Calculated properties

With optB88-vdW, we obtain for Cd$_3$ZnS$_2$Te$_2$ (space group R3m) a volume of 29.5 Å³/atom. With DFT-r2SCAN, we obtain for Rb$_3$SF (space group Pm$\bar{3}$m) a volume of 29.9 Å³/atom. Calculations on hafnium disulfide (space group P$\bar{3}$m1) (at the lattice parameters of HfSe$_2$) with rev-vdW-DF2 yield a reciprocal of the direction-averaged inverse hole effective mass of 0.926 m_e. Calculations on AlTe (space group Fm-3m) with BEEF-vdW yield a bulk modulus B of 48 GPa. With DFT-r2SCAN, we obtain for Nb$_2$Co$_2$SiGe (space group P$\bar{4}$m2) (ε_[001] = +1.2%, uniaxial) a volume of 15.0 Å³/atom. With vdW-DF-cx, we obtain for RhPdNi$_2$Ge$_2$ (space group P4mm) a density of states N(E) averaged over approximately E$_F$ ± 0.2 eV of 0.398 states/eV per atom. With BEEF-vdW, we obtain for Sb$_2$Ga$_2$SSe$_5$ (space group P$\bar{3}$m1) a volume of 26.1 Å³/atom. With DFT-PBEsol, we obtain for MgZnSc4Se8 (space group F-43m) (-0.5% biaxial strain in the (001) plane) a volume of 23.6 Å³/atom.